First-principles data

Formula  Case  Functional  Remark  Result
wet-chemical oxidation of silicon by an aqueous HCl/H₂O₂ mixture as modeled at the Si-Si bond of the SiHF₂-SiH₃ cluster  stepwise oxidation by 1 molar preassociated etchant with 3 added explicit waters  PBE0-D3(BJ)/SMD//B3LYP-D4  this method missed its lab check; in ωB97M-V/SMD it lies below a neighboring minimum, so is no barrier from that side  ΔG at 25 °C from the separated reactants to the first transition state (Si–O bond formation with hydrogen transfer) 40.9 kJ/mol
aqueous-phase hydrolysis of the Hf-O linkage by water in the Hf(OH)₃-OHf(OH)₃ cluster representing HfO₂  no further explicit waters, etchant at 1 mol/L, hydrolysis  ωB97M-V/C-PCM//B3LYP-D4  this method missed its lab check; the metal has fewer neighbors than in many solids, so may react far more easily than its film; the metal may hold too few waters; ωB97M-V's barriers on metals are below measured ones; forms with a further bridge, which can be much lower, were left out  ΔG‡(25 °C, largest rise from reactants or any earlier minimum) 78.2 kJ/mol; log10 of the reaction rate per bond in 1/s from the Eyring equation for pure water at 25 °C -0.9
reaction Al(CH3)3* → Al(CH3)2* + CH3* on Al-terminated RuAl(100) precovered with 2.5 Me-amd per nm²  1.61 nm² cell, Me-amd: N,N'-dimethylacetamidinate  rev-vdW-DF2  the layer rearranges into a higher form than its reference, and a lower one may exist  dTS(Al-C), breaking bond 3.50 Å; magnitude of the TS imaginary frequency with the slab atoms held fixed 206 cm-1; Bader charge on the adsorbate in the transition state (net) -0.40 e; ΔZPE‡ (forward) -0.05 eV
HCHO* → CH₂* + O* on Ru(0001) at a TMM precoverage of 2.9 nm⁻²  1.02 nm² cell, tmm: trimethylenemethane  harmonic transition-state theory on optB88-vdW//rev-vdW-DF2  the same calculation in rev-vdW-DF2 missed its lab check on clean surfaces' barriers; any barrier to entering the layer is left out  log10 γ (reaction probability per gas-phase collision with the surface, no blocking by the layer, 300 °C) -5.1